Simulation summary

Calculations on tetragonal TiAlC$_{2}$ (space group P4/mmm, no. 123) with HISS+SOC yield a lowest ω$_{opt}$(Γ) (< 0 if imaginary) of 245.6 cm⁻¹.

Calculations on tetragonal NbMo$_{7}$ (space group I4/mmm, no. 139) with DFT-PBEsol yield a compression modulus of 267 GPa.

Calculations on rhombohedral Zr$_{2}$SiN (space group R-3m, no. 166) with PET-OMAD-S (machine-learned potential) yield an E$_{form}$ of -1.27 eV atom⁻¹.

With DFT-PBEsol, we obtain for rhombohedral InGa$_{5}$P$_{6}$ (space group R3, no. 146) a calculated bandgap energy of 1.17 eV.

Calculations on monoclinic ordered In$_{0.25}$Al$_{0.25}$Ga$_{0.5}$As (space group Cm, no. 8) with DFT (LDA) (remark: doubtful: it includes the strain energy of another functional's geometry) yield an energy of mixing ΔE$_{mix}$ (reference states: InAl$_{3}$As$_{4}$ and InGa$_{3}$As$_{4}$, both in space group Cm) of 1.730 meV atom⁻¹.

Calculations on trigonal BaLaZn$_{3}$In (space group P3m1, no. 156) with DFT-r2SCAN yield an E$_{form}$ of -0.41 eV atom⁻¹.

With PET-MAD-S 1.6 (machine-learned potential), we obtain for rhombohedral ordered Hg$_{0.6}$Zn$_{0.4}$Se (space group R3m, no. 160) a volume per atom of 26.8 Å³/atom.

Calculations on orthorhombic Mn$_{3}$Co$_{4}$Ru$_{2}$Bi$_{3}$ (space group Imm2, no. 44) with DFT-r2SCAN yield a volume per atom of 15.0 Å³/atom.

Calculations on tetragonal ordered NaBeAs$_{0.25}$P$_{0.75}$ (space group I4mm, no. 107) with LDA (VWN) (remark: doubtful: it includes the strain energy of another functional's geometry) yield an energy of mixing ΔE$_{mix}$ (reference states: NaBeP and NaBeAs, both in space group P4/nmm) of 1.625 meV atom⁻¹.

Calculations on tetragonal CoAlGe (space group P4/nmm, no. 129) (ε$_{biax}$ = +2% in the (110) plane) with DFT-HSE06 yield a volume per atom of 14.6 Å³/atom.

Calculations on HfPtNiCu (space group F-43m) with DFT-r2SCAN yield a density ρ of 14.06 g/cm³, an average distance from each atom to its closest neighbor of 2.669 Å, a unit-cell parameter a of 6.164 Å and an average distance from the Cu site to its 8 nearest neighbors of 2.669 Å.

With DFT-HSE06, we obtain for trigonal dithallium selenide (space group P-3m1, no. 164) (at the lattice parameters of In$_{2}$Se) a calculated bandgap energy of 0.00 eV.

Calculations on tetragonal TaPt$_{6}$Al (space group P4/mmm, no. 123) with PET-OMat-S (machine-learned potential) yield a compression modulus of 235 GPa.

With DFT-r2SCAN, we obtain for monoclinic Ti$_{10}$CdIn (space group C2/m, no. 12) (-2% uniaxial strain parallel to [100]) (remark: without LO-TO splitting) a top zone-centre optical mode of 266 cm⁻¹.

With r²SCAN+SOC, we obtain for orthorhombic BaAg$_{2}$InSn (space group Imm2, no. 44) a density of states within about 0.2 eV of the Fermi energy of 0.418 states/eV per atom.

With DFT-HSE06, we obtain for tetragonal SnSi$_{2}$CGe$_{2}$ (space group I-4m2, no. 119) (remark: without LO-TO splitting) a top zone-centre optical mode of 560 cm⁻¹.

Calculations on tetragonal Ba$_{2}$AgO$_{4}$ (space group I4/mmm, no. 139) with DFT-PBEsol (remark: doubtful) yield a phonon-limited resistivity along the c axis at room temperature of 2361 uOhm cm.

Calculations on trigonal ordered ZnS$_{0.5}$Te$_{0.5}$ (space group P3m1, no. 156) (ε = +3% along [0001], all other strain components zero) with N12 yield a calculated minimum direct energy gap of 0.357 eV.

With DFT-HSE06, we obtain for tetragonal VPd$_{2}$Zn (space group P4/mmm, no. 123) an E$_{form}$ of -0.45 eV atom⁻¹.

Calculations on hexagonal Nb$_{3}$Co$_{2}$In$_{3}$ (space group P-62m, no. 189) with MACE-MPA-0 (machine-learned potential) yield a compression modulus of 141 GPa.

Calculations on Te2As2Se (space group R-3m) with MACE-MPA-0+D3(BJ) (machine-learned potential) yield an E$_{form}$ of -0.06 eV atom⁻¹.

Calculations on cubic BaSrGe (space group F-43m, no. 216) with AM05 yield a volume per atom of 39.5 Å³/atom.

Calculations on K2I3Br (space group C2/m) with DFT-PBEsol (remark: doubtful: the cell and its end members may not have kept one structure) yield an energy of mixing ΔE$_{mix}$ (reference states: KBr$_{2}$ and KI$_{2}$, both in space group C2/m) of 48.27 meV atom⁻¹.

Calculations on tetragonal RuAgO$_{4}$ (space group I-4, no. 82) with DFT-r2SCAN (remark: doubtful: it relaxed to a cell whose proportions differ from the given one's by over 8%) yield a volume per atom of 16.3 Å³/atom.

With DFT-PBEsol, we obtain for HfMnCuRh (space group F-43m) a total magnetic moment per atom of 1.01 μ_B/atom.

With DFT-r2SCAN, we obtain for YVIr2Al (space group I-4m2) a calculated bandgap energy of 0.00 eV.

Calculations on Co2Ni4AlGe5 (space group I4/mmm) with r²SCAN+rVV10 yield a density of states within about 0.4 eV of the Fermi energy of 0.395 states/eV per atom, a spin polarization P close to the Fermi level of -9.29 % and a highest spin magnetic moment among all atomic sites of 0.964 μB.

Calculations on orthorhombic ordered In$_{0.75}$Al$_{0.25}$P$_{0.5}$As$_{0.5}$ (space group Amm2, no. 38) (+1.5% uniaxial strain parallel to [001]) with DFT-HSE06 yield a lowest ω$_{opt}$(Γ) (< 0 if imaginary) of 48.74 cm⁻¹.

With DFT (LDA), we obtain for rhombohedral Sr$_{2}$HgI$_{4}$ (space group R-3m, no. 166) (at the lattice parameters of Ca$_{2}$HgI$_{4}$) a calculated bandgap energy of 2.83 eV.

With RS-DDH+SOC, we obtain for hexagonal KZnSb (space group P6$_{3}$/mmc, no. 194) a calculated bandgap energy of 1.03 eV.

Calculations on Pd2Al (space group C2/m) with DFT-r2SCAN yield a volume per atom of 14.7 Å³/atom.

Calculations on orthorhombic VRh$_{2}$Pt (space group Ama2, no. 40) with r²SCAN+D3(BJ)-ATM+SOC yield a density of states within about 0.2 eV of the Fermi energy of 0.736 states/eV per atom.